First-principles data

Within vdW-DF, RuCoCuAl (space group P4mm) is found to have a magnetic moment per atom of 0.34 Bohr magnetons per atom. Within PBEsol, Sr2CaRuO6 (space group I4/m) (-0.8% biaxial strain in the (001) plane) is found to have a magnetic moment per atom of 0.20 Bohr magnetons per atom. Within PBEsol, TaWCo₃Cu (space group R3m, #160) is found to have a magnetic moment per atom of 0.08 Bohr magnetons per atom. Within vdW-DF-C09, OsS2Br12 (space group C2/m) is found to have a magnetic moment per atom of 0.13 Bohr magnetons per atom.